Simulation summary

[r2SCAN] CuGeSbZr (P4/nmm): bulk modulus = 106 GPa
[r2SCAN] CuGeYb (P6₃/mmc): bulk modulus = 72 GPa
[r2SCAN] AlRh₂Ti₆ (C2/m): bulk modulus = 139 GPa
[r2SCAN] GaRuV₂ (Immm): bulk modulus = 173 GPa
[r2SCAN] CuMgO₈S₂ (P2₁/c): bulk modulus = 66 GPa
[r2SCAN] CuCrS₂ (copper chromium disulfide) (R3m): bulk modulus = 101 GPa
[r2SCAN] Al₂Cu₈Ga (C2/m): bulk modulus = 148 GPa
[r2SCAN+U] La2ZnCoO6 (R-3): bulk modulus = 172 GPa
[r2SCAN] NbS₂Sn (P6₃/mmc): bulk modulus = 76 GPa
[r2SCAN+rVV10] Bi₂SbSe₃Y₆ (C2/m): bulk modulus = 72 GPa
[r2SCAN] ClGdMoO₄ (C2/m): bulk modulus = 75 GPa
[r2SCAN] Ni₆SnZn (P6̄m2): bulk modulus = 184 GPa